Crystal	Space group	Method	Remark	Result
Ca13Al14	C2/m	r²SCAN	-	shear modulus 29 GPa; Young's modulus 71 GPa
Ba<sub>7</sub>YbCu<sub>16</sub>O<sub>16</sub>	No. 121	r²SCANh	-	net moment 0.00 μB/atom
K<sub>2</sub>PdSe<sub>2</sub>	No. 71	HSE06	-	calculated band gap 1.66 eV
Nd<sub>2</sub>Ta<sub>2</sub>O<sub>7</sub>Cl<sub>2</sub>	No. 12	HSE06	4f levels left out	calculated band gap 4.67 eV
Li<sub>2</sub>CuAl	No. 216	RPA on RPBE's orbitals, for r²SCAN's lowest face	-	surface energy by the RPA 0.90 J/m²
AgSb15Si16Te48	R3	r²SCAN+rVV10	-	net moment 0.00 μB/atom
(111) La<sub>6</sub>Sn<sub>3</sub>O<sub>2</sub> surface	No. 65	r²SCAN	-	surface energy 0.69 J/m2
ReBe<sub>4</sub>Cd<sub>3</sub>Sn<sub>8</sub>P<sub>16</sub>	No. 82	r²SCAN	-	energy of formation -0.15 eV/atom
HfPd<sub>8</sub>	No. 139	RPBE	-	adsorption energy of H by RPBE -0.29 eV
(110) Eu<sub>2</sub>RuH<sub>6</sub> surface	No. 225	r²SCAN	-	surface energy 0.82 J/m2
Ag<sub>2</sub>CO<sub>3</sub>	No. 11	r²SCAN+rVV10	-	shear modulus 19 GPa; Young's modulus 52 GPa
defect chalcopyrite ZnGa<sub>2</sub>S<sub>4</sub>	No. 82	HSE06+D3	-	volume 20.2 Å³/atom